r2SCAN+rVV10 gives Sr2Bi2Te5 (P-3m1) (at 300 K) a frequency below which heat is carried (50%) of 33 cm-1 and a frequency below which heat is carried (90%) of 82 cm-1.

r²SCAN predicts that Mn₂Ge (P6₃/mmc, #194) has a vibrational free energy (50 K) of 30 meV/atom, a vibrational free energy (100 K) of 27 meV/atom, a vibrational free energy (200 K) of 8 meV/atom, a vibrational free energy (298 K) of -21 meV/atom, a vibrational free energy (600 K) of -155 meV/atom and a vibrational free energy (1000 K) of -391 meV/atom.